DFT results

Formula & Symmetry & Case & Theory & Remark & Result \\
\hline
(010) CaF$_{2}$ surface & Pnma, orthorhombic & 7.3 Å film & vdW-DF-C09 & - & electron affinity 0.57 eV \\
ScGa3C3 & P-6m2 & (11-20) surface, 5.1 Å film & PBEsol & - & density of states within about 0.2 eV of the Fermi level 0.228 states/eV per atom \\
Bi3SbTe6 & Cm & sheet, 2 layers & HSE03 & - & calculated smallest direct gap 0.728 eV \\
InGa$_{3}$N$_{4}$ & Pm, monoclinic & neutral gallium vacancy defect (site 3 of 3), 32-atom cell, from the pure elements & RPBE & doubtful: it includes the strain energy of another functional's geometry & formation energy 6.59 eV \\
YAlO$_{3}$ & - & (11$\bar{2}$0) thin film, about 11 Å thick, with Se for the outermost O & revPBE & - & electron affinity 4.06 eV \\
Ti$_{2}$Sn$_{2}$S$_{4}$TeSe$_{3}$ & - & two-dimensional (2D) nanosheet & r²SCAN+D3(BJ)-ATM & doubtful & work function 5.95 eV \\
W$_{3}$Cr$_{2}$MoN$_{6}$ & R3, rhombohedral & - & PBE & doubtful: it includes the strain energy of another functional's geometry & energy of mixing from WMoN2 and WCrN2 in the R3 structure 10.69 meV/atom \\
GaAs & - & (110) thin film, about 10 Å thick, with Sb for the outermost As & PBE & - & electron affinity 4.10 eV \\